Computed values

At the DFT-LDA level, SnPd (100) [Pnma] (slab thickness = 12.3 Å) (remark: doubtful: it includes the strain energy of another functional's geometry) shows a surface energy γ of 1.57 J/m².

According to GGA-PBEsol, S_Se⁰ in ordered CdS₀.₅Se₀.₅ [P4/mmm] (32 atoms per supercell) has a theoretical energy of the lowest unoccupied state relative to the highest occupied state of 0.000 eV.

At the GGA-PBE level, the (11-20) surface of HfZrN2 [P-6m2] (4.7 Å film) (remark: doubtful: it includes the strain energy of another functional's geometry) shows a surface energy γ of 2.57 J/m².

According to LDA (VWN), NiAsSe3 [C2/m] has a density of electronic states g(E) within roughly 0.4 eV on either side of the Fermi level of 0.585 states/eV per atom.

According to rev-vdW-DF2, HfCaNP (112̄0) [R3m] (slab thickness = 7.0 Å) has a conduction band minimum below the vacuum level of 3.17 eV.

According to GFN1-xTB (tight binding), InGa5P6 [P3m1] has a C44 of 29.95 GPa.

At the GGA-PBEsol level, ordered In₁.₅Ga₀.₅O₃ [R3] shows a density ρ of 7.092 g/cm³, a mean NN distance of 2.050 angstrom, a lattice parameter a of 5.393 angstrom, a c of 14.23 angstrom, an average bond length from In to its 6 closest atoms of 2.193 angstrom and an average bond length from Ga to its 6 closest atoms of 2.027 angstrom.

At the DFT-LDA level, GeSi₂N₄ [R3m] shows a mean atomic volume of 8.7 Å³ per atom.

According to GGA-PBEsol, Al₂CuRu (110) [P4/mmm] (slab thickness = 6.4 Å) has a mean NN distance of 2.548 angstrom, a slab thickness between the outermost nuclei of 4.357 angstrom and a minimum atomic pair distance r_min of 2.507 angstrom.

According to DFT-LDA, ordered Hf₀.₅Zr₀.₅O₂ [P2₁/c] has a minimum atomic pair distance r_min of 2.060 angstrom.

At the WC level, L12 Co₃Ta (111) (slab thickness = 6.2 Å) (remark: doubtful: it includes the strain energy of another functional's geometry) shows a surface energy γ of 3.33 J/m².

According to r²SCAN, Nb₂Ta₄TiHfC₈ [P1̄] has a mean atomic volume of 11.2 Å³ per atom.

According to GGA-PBE, HgGa (001) [P2₁3] (slab thickness = 11.4 Å) has a mean NN distance of 2.775 angstrom, a slab thickness between the outermost nuclei of 9.409 angstrom and a minimum atomic pair distance r_min of 2.626 angstrom.

At the MACE-MPA-0 (machine-learned potential) level, Cs₃OCl (010) [Pnma] (slab thickness = 4.5 Å) shows a surface energy γ of 0.09 J/m².

At the MACE-MPA-0 (machine-learned potential) level, Mgᵢ⁰ in Zn₃CdMg₂O₆ [P3m1] (relative to the pure elements, supercell of 36 atoms) shows an energy of formation of -0.40 eV.

At the GGA-PBEsol level, ordered MnS₀.₅Se₀.₅ [R3̄m] shows a theoretical max. energy gap near EF of 0.219 eV and a theoretical energy of the lowest unoccupied state relative to the highest occupied state of 0.219 eV.